First-principles data

Calculations on K2MnU2Te6 (C2/m) with r2SCAN+rVV10 yield a band centre from the Fermi level (filled shells, U 5f) of -0.83 eV, an electrons per atom (filled shells, Te 5s) of 1.7, a band centre from the Fermi level (filled shells, Te 5s) of -10.68 eV, an electrons per atom (filled shells, Te 5p) of 4.6 and a band centre from the Fermi level (filled shells, Te 5p) of -2.26 eV.
Calculations on Ga2K3As2 (#71) with r2SCAN+rVV10 yield a band centre from the Fermi level (filled shells, As 4s) of -10.83 eV, an electrons per atom (filled shells, As 4p) of 4.1 and a band centre from the Fermi level (filled shells, As 4p) of -2.56 eV.
Calculations on La8SiSe4S3 (R-3m) with r2SCAN+rVV10 yield a band centre from the Fermi level (filled shells, Se 4p) of -4.18 eV, an electrons per atom (filled shells, S 3p) of 4.5 and a band centre from the Fermi level (filled shells, S 3p) of -4.65 eV.
Calculations on Ta4RhCo2Se12 (#12) with r2SCAN+rVV10 yield a band centre from the Fermi level (filled shells, Se 4p) of -3.32 eV.
Calculations on Mn2PaSe6 (C2/m) with r2SCAN+rVV10 yield a band centre from the Fermi level (filled shells, Se 4p) of -3.06 eV.
With r2SCAN+rVV10, we obtain for U2NaK3Te6 (#12) a band centre from the Fermi level (filled shells, Te 5s) of -10.48 eV, an electrons per atom (filled shells, Te 5p) of 4.7 and a band centre from the Fermi level (filled shells, Te 5p) of -2.05 eV.
With DFT-r2SCAN, we obtain for Fe5YbP3 (#62) a band centre from the Fermi level (filled shells, P 3p) of -5.01 eV.
Calculations on TiPu2Na2Se6 (#12) with r2SCAN+rVV10 yield a band centre from the Fermi level (filled shells, Se 4p) of -2.91 eV.
Calculations on Li3Ce3MnSe8 (R-3m) with DFT-r2SCAN yield a band centre from the Fermi level (filled shells, Se 4p) of -2.38 eV.
With r2SCAN+rVV10, we obtain for La5SeS4 (#71) a band centre from the Fermi level (filled shells, S 3p) of -4.64 eV.
Calculations on K2MnU2Se6 (C2/m) with r2SCAN+rVV10 yield a band centre from the Fermi level (filled shells, U 5f) of -1.06 eV, an electrons per atom (filled shells, Se 4p) of 4.6 and a band centre from the Fermi level (filled shells, Se 4p) of -2.88 eV.
Calculations on Bi3Y6As2Te (#12) with r2SCAN+rVV10 yield a band centre from the Fermi level (filled shells, Te 5p) of -4.32 eV.